DFT results

ScAu<sub>3</sub> (space group P6<sub>3</sub>/mmc, #194) | GGA-PBE | mean density of states in a window of roughly ±0.4 eV centred on E<sub>F</sub> 0.524 states/eV per atom
C54 titanium disilicide, In<sub>Si</sub>, under +2.4% of biaxial strain in the (001) plane, 1 in 24 | r²SCAN | mean density of states in a window of roughly ±0.4 eV centred on E<sub>F</sub> 0.370 states/eV per atom
NiCuSi (space group F-43m), neutral Cu vacancy, 24-atom cell | r²SCAN | mean density of states in a window of roughly ±0.4 eV centred on E<sub>F</sub> 0.436 states/eV per atom
ZrTiSi<sub>2</sub> (space group Pmc2<sub>1</sub>, #26), As<sub>Si</sub> (next to 2 Si, 3 Ti and 4 Zr), 1 in 16 | GGA-PBEsol | mean density of states in a window of roughly ±0.4 eV centred on E<sub>F</sub> 0.375 states/eV per atom
epsilon-Fe2N-type tungsten hemicarbide, S<sub>C</sub> (site 1 of 2), 1 in 9 | r²SCAN | mean density of states in a window of roughly ±0.4 eV centred on E<sub>F</sub> 0.437 states/eV per atom
Si3Ge2Sn (space group P3m1) | GGA-PBEsol | mean density of states in a window of roughly ±0.4 eV centred on E<sub>F</sub> 0.112 states/eV per atom
Hf<sub>3</sub>ZrTe<sub>4</sub>SSe<sub>3</sub> (space group Cm, #8) | PBE+D3(BJ) | mean density of states in a window of roughly ±0.4 eV centred on E<sub>F</sub> 0.214 states/eV per atom | E<sub>mix</sub> (ref. Hf<sub>3</sub>ZrS<sub>5</sub>Se<sub>3</sub> and Hf<sub>3</sub>ZrTe<sub>5</sub>Se<sub>3</sub>, both Cm) 7.679 meV/atom
RuWO<sub>5</sub> (space group Pm, #6) | GGA-PBE | mean density of states in a window of roughly ±0.4 eV centred on E<sub>F</sub> 0.274 states/eV per atom
MoRu<sub>3</sub> (space group P6<sub>3</sub>/mmc, #194), vanadium substitutional on Mo, 16.7% V | PW91 | mean density of states in a window of roughly ±0.4 eV centred on E<sub>F</sub> 1.042 states/eV per atom
TaNbN<sub>2</sub> (space group Pmm2, #25), C<sub>N</sub> (next to 4 Nb and 2 Ta), 25% C | DFT-LDA | mean density of states in a window of roughly ±0.4 eV centred on E<sub>F</sub> 0.327 states/eV per atom
SiGe (space group Iba2), Sn substituting for Ge, 1 in 16 | DFT-LDA | mean density of states in a window of roughly ±0.4 eV centred on E<sub>F</sub> 0.168 states/eV per atom
MgLu<sub>2</sub> (space group R32, #155) | r2SCAN+rVV10 | mean density of states in a window of roughly ±0.4 eV centred on E<sub>F</sub> 1.198 states/eV per atom
NbMoS<sub>4</sub> (space group P-6m2, #187) | GGA-PBE | mean density of states in a window of roughly ±0.4 eV centred on E<sub>F</sub> 0.362 states/eV per atom
ThAl<sub>3</sub> (space group P6<sub>3</sub>/mmc, #194), neutral C<sub>i</sub>, 24-atom cell | r²SCAN | mean density of states in a window of roughly ±0.4 eV centred on E<sub>F</sub> 0.430 states/eV per atom
YTiZr<sub>2</sub> (space group P3m1, #156) | GGA-PBEsol | mean density of states in a window of roughly ±0.4 eV centred on E<sub>F</sub> 1.336 states/eV per atom
TaMoTe<sub>4</sub> (space group P-6m2, #187), neutral Mo<sub>Te</sub> (next to 3 Mo), 24-atom cell | rev-vdW-DF2 | mean density of states in a window of roughly ±0.4 eV centred on E<sub>F</sub> 0.628 states/eV per atom
CSi<sub>9</sub> (space group I-4m2, #119), P<sub>Si</sub> (site 1 of 5), 1 in 45 | r²SCAN | mean density of states in a window of roughly ±0.4 eV centred on E<sub>F</sub> 0.091 states/eV per atom
Fe2Co3Ni3 (space group P-4m2), Al substituting for Co (next to 4 Co, 4 Fe and 4 Ni), 16.7% Al | GGA-PBE | mean density of states in a window of roughly ±0.4 eV centred on E<sub>F</sub> 0.885 states/eV per atom | spin polarization ratio near the Fermi energy -44.44 % | net magnetic moment of the simulation cell (spin only) 21.14 μ_B | largest on-site spin moment 2.698 μ_B
2H-gold | GGA-PBEsol (remark: doubtful) | mean density of states in a window of roughly ±0.4 eV centred on E<sub>F</sub> 0.321 states/eV per atom
Ta3CrTe8, sheet | PW91 (remark: not the ground state) | mean density of states in a window of roughly ±0.4 eV centred on E<sub>F</sub> 0.488 states/eV per atom | spin polarization ratio near the Fermi energy 19.88 % | largest on-site spin moment 2.422 μ_B
corundum-type Ti2O3 (space group R-3c), Zr substituting for Ti, 25% Zr | GGA-PBE (remark: doubtful) | mean density of states in a window of roughly ±0.4 eV centred on E<sub>F</sub> 0.506 states/eV per atom
HfGe (space group P-3m1), As substituting for Ge, 25% As | DFT-LDA | mean density of states in a window of roughly ±0.4 eV centred on E<sub>F</sub> 0.728 states/eV per atom
Pt<sub>3</sub>Pd<sub>2</sub>Ni<sub>3</sub>Si<sub>4</sub> (space group Pm, #6) | DFT-LDA | mean density of states in a window of roughly ±0.4 eV centred on E<sub>F</sub> 0.221 states/eV per atom
ZrTa4C5 (space group R-3m) | GGA-PBEsol | mean density of states in a window of roughly ±0.4 eV centred on E<sub>F</sub> 0.272 states/eV per atom
Ti<sub>2</sub>TaNbAl<sub>12</sub> (space group Pmmm, #47) | r²SCAN | mean density of states in a window of roughly ±0.4 eV centred on E<sub>F</sub> 0.289 states/eV per atom
HfTa<sub>2</sub>C<sub>3</sub> (space group P-3m1, #164), neutral V<sub>Ta</sub> (site 2 of 3), 48-atom cell | GGA-PBEsol | mean density of states in a window of roughly ±0.4 eV centred on E<sub>F</sub> 0.266 states/eV per atom
Zr<sub>2</sub>Al (space group I4/mcm, #140) | DFT-LDA | mean density of states in a window of roughly ±0.4 eV centred on E<sub>F</sub> 1.127 states/eV per atom
Pd<sub>2</sub>PtNi<sub>5</sub> (space group P4/mmm, #123), Fe<sub>Pd</sub>, 12.5% Fe | GGA-PBEsol | mean density of states in a window of roughly ±0.4 eV centred on E<sub>F</sub> 1.395 states/eV per atom | spin polarization ratio near the Fermi energy -54.17 % | net magnetic moment of the simulation cell (spin only) 20.13 μ_B | largest on-site spin moment 2.886 μ_B
NbWMo<sub>2</sub>Se<sub>8</sub> (space group Pmm2, #25) | optB86b-vdW | mean density of states in a window of roughly ±0.4 eV centred on E<sub>F</sub> 0.292 states/eV per atom
Sn<sub>3</sub>Si<sub>5</sub> (space group P3m1, #156) | GGA-PBE | mean density of states in a window of roughly ±0.4 eV centred on E<sub>F</sub> 0.082 states/eV per atom
Pb<sub>3</sub>C<sub>2</sub>Ge (space group P3m1, #156), neutral V<sub>Ge</sub>, 24-atom cell | revPBE+D3(BJ) | mean density of states in a window of roughly ±0.4 eV centred on E<sub>F</sub> 0.225 states/eV per atom
α-SnO (space group P4/nmm) | r2SCAN+rVV10 | mean density of states in a window of roughly ±0.4 eV centred on E<sub>F</sub> 0.026 states/eV per atom